Calculated properties

| Compound | System | Method | Number of excess majority-spin electrons at a distance of 1.2 Å | Number of excess majority-spin electrons at a distance of 1.3 Å | Number of excess majority-spin electrons at a distance of 1.4 Å | Number of excess majority-spin electrons at a distance of 1.5 Å | Number of excess majority-spin electrons at a distance of 1.6 Å | Number of excess majority-spin electrons at a distance of 1.8 Å |
|---|---|---|---|---|---|---|---|---|
| an isolated pair of neutral Ge atoms | lowest electronic state found, spin-unrestricted | scalar-relativistic r2SCAN | 0.00 | 0.00 | 0.00 | 0.00 | 0.00 | 2 |